r²SCAN+rVV10//rev-vdW-DF2 gives Ir(acac)3 adsorbed on Ir(211) precovered with 5.5 CH3 per nm² (1.82 nm² cell, acac: acetylacetonate) (remark: the same calculation in rev-vdW-DF2 missed its lab check on clean surfaces) a surface binding energy of the adsorbate, E_b (negative if bound) of -1.67 eV and a change in adsorption energy relative to the clean surface (positive = weaker binding) of 2.32 eV. r2SCAN meta-GGA gives an O atom (bonded to 2 In and 1 Ga at 1.83 to 2.26 Å) in a-In-Ga-O (cation ratio In:Ga = 1:2) (pristine, quenched model 4) (remark: such values missed their lab check; a learned potential made the glass) a C_Q (e²qQ/h) of ¹⁷O of 6.37 MHz and an EFG tensor asymmetry of 0.24. RPBE//r²SCAN+rVV10 predicts that the reaction Zr(OH)* + 3 F* → Zr vacancy + ZrF3(OH)(g) at a top Zr atom (originally bonded to 6 F; already out on the surface, 6.4 Å from its lattice site) on fluorinated m-ZrO2(-111) with 18.0 F/nm² (rebuilt surface, 1.33 nm² simulation cell) (remark: not checked against measurements; includes a rearrangement of the surface; the surface has many rebuilt forms, and lower ones may exist; the surface is metastable, as it has a lower form) has an energy change on desorption of the etch product of -0.90 eV. HSE06 on r²SCAN+rVV10 geometries gives antipolar orthorhombic Pbca Hf0.5Zr0.5O2 with a cerium cation fraction of 12.5% (on a (111) polar-phase template at +2% epitaxial strain, in its own energetically favored orientation, one Hf14Zr14Ce4O64 quasirandom configuration) (remark: not checked against measurements) a highest occupied electronic level measured from that of the polar Pca2_1 film, with energies lined up at the anions of -0.05 eV and a conduction band minimum relative to that of the polar Pca21 film (aligned at the anions) of 0.02 eV. r2SCAN meta-GGA predicts that an In atom (bonded to 6 O at 2.11 to 2.29 Å) in amorphous In-Ga-Zn-O (In:Ga:Zn = 4:1:1) (pristine, quenched model 6) (remark: such values missed their lab check, which had only other elements; a learned potential made the glass) has a ¹¹⁵In NMR quadrupolar coupling parameter C_Q of 112 MHz and an EFG tensor asymmetry of 0.65. PBEsol on HSE06 geometries gives a defect pair of an Al dopant on a Ge site and a F dopant on an O site in α-quartz GeO2 (charge -1, spin 1/2, about C1 symmetry, nucleus: O with 2 Ge at 1.72 to 1.79 Å, 1.79 Å from the atom with the most spin) (remark: this charge is never the stable one) an isotropic ¹⁷O hyperfine constant A_iso of -95.1 MHz, an axial component of the ¹⁷O hyperfine tensor, (A∥ − A_iso)/2 of -9.32 MHz, a quadrupolar coupling constant χ of oxygen-17 of -7.76 MHz and a Voronoi spin population of the atom of 0.067 electrons. binary-encounter-Bethe (BEB) theory on G0W0 levels//ωB97X-D3(BJ) gives gaseous SnBr2 (name: tin dibromide) (remark: not checked against measurements) an electron energy at the peak of the ionisation cross section of 55 eV. HSE06 hybrid DFT gives an unbroken Si–O bond near the interface of nitrided SiO2 on (001) silicon (0.9 Å into the amorphous SiO2 from interface 1, total charge 0, reaction: among the atoms of Si-O + H2O, a step that breaks O-H and forms Si-O and O-H) (remark: one path at one site in one model; a more direct path may be much lower; a higher saddle may be missing; the reactants have a lower arrangement; not checked against measurements) a forward activation energy of 2.14 eV. r²SCAN on r²SCAN+rVV10 geometries gives a surface Cu atom (bonded to H and 8 Cu; level with the adsorbate-free surface's top heavy atom; one of 6 alike) beside the adsorbed product of the step H2 → H* + H* (H2 dissociates at a bond to H) on adsorbate-free Cu(100) (adsorbate coverage of 0.99 per nm²) (remark: the product may have lower forms) a ground-state partial charge on Cu from Bader analysis of 0.05 e, a net Bader charge of the core-ionized copper atom, core-hole charge included of 0.52 e and a range of initial-state Cu 2p3/2 core-level shifts among like atoms (max − min) of 0.06 eV. HISS gives a vacant O site near the boundary between a nitrided SiO2 film and the polar faces of the 4H polytype of SiC (0.4 Å into the amorphous SiO2 from interface 1, the Si face, (0001), of 4H-SiC against nitrided SiO2, total charge 0, reaction: Si-Si + HF → Si-F + H-Si) (remark: one path at one site in one model; may include a change elsewhere in the stack; not checked against measurements) a forward activation energy of 1.18 eV, an E_a,rev of 2.70 eV and a reaction energy of -1.53 eV. ωB97M-V/C-PCM//B3LYP-D4 gives the aqueous cleavage of the Ge-H bond of GeH2(GeH3)-H (a cluster model of germanium) by HF2⁻ with NH4⁺ (3 further explicit waters, etchant at 1 mol/L, its parts already together, direct path with no adduct) (remark: this method missed its lab check; ωB97M-V's barriers for Ge and SiGe are far above those from measured etch rates) an overall free-energy barrier ΔG‡ (25 °C, largest climb from the reactants or any earlier minimum) of 135.2 kJ/mol and a log10 of the per-bond transition state theory rate in s⁻¹ at 25 °C with 1 M preformed etchant complex of -10.9. r²SCAN on HSE06 geometries gives a defect pair of a missing Y atom and H in an interstitial position in C-type Y2O3 (q = -1, S = 1/2, 6-fold coordinated Y site with a mean O–Y distance of 2.28 Å, approximate C1 symmetry) (remark: this charge is never the stable one) a net unpaired spin on all hydrogen atoms combined of 0.00 electrons, a net unpaired spin on all oxygen atoms combined of 1.03 electrons and a net unpaired spin on all yttrium atoms combined of -0.03 electrons. rev-vdW-DF2 predicts that the reaction chd* → cyclo[CH2CHCHCHCHCH]* + H* on Mo(110) precovered with 2.3 (Cp) per nm² (1.75 nm² cell, chd: 1,3-cyclohexadiene) has a breaking C-H bond distance at the TS of 1.50 Å, a magnitude of the TS imaginary frequency with the slab atoms held fixed of 839 cm⁻¹, a net Bader charge on the adsorbate in the activated complex of -1.11 e and a ZPE difference between transition state and initial state of -0.11 eV. r2SCAN meta-GGA gives a defect pair of an As dopant on a Te site and a Cl dopant on a Te site in CdTe (charge 0, Cs symmetry, further mode above the host's phonon bands: the highest of 3, largest on an As with 4 Cd as neighbours) (remark: the structure may be metastable in r2SCAN) a harmonic frequency of 226 cm⁻¹. r²SCAN + Landauer transport gives Mo at the Σ3 STGB (boundary plane (111), tilt axis [1-10]) in bcc W (dopant on W site, 1.44 dopant atoms/nm²) (remark: this method missed its lab check on pure metals' clean boundaries; may not be converged) a solute-induced increase in specific grain boundary resistance of 0 fΩ m², a RA product of 1.47 fΩ m², a ⟨R⟩, average electron reflection probability of 55.4 % and a specific Landauer conductance (per unit area) of 0.3768 ×10¹⁵ S/m². BEEF-vdW on rev-vdW-DF2 geometries predicts that an ordered monolayer of the carboxylic acid C8H8O2 (R-COOH → RCOO* + ½ H2, R = benzyl) on bare Co(0001) substrate (3.17 × 10¹⁴ molecules/cm², 1 per cell) (remark: not checked against measurements; uncertain by about 0.2 μB) has a spin moment change Δm_s of the FM slab on coating of 0.1 μB per molecule.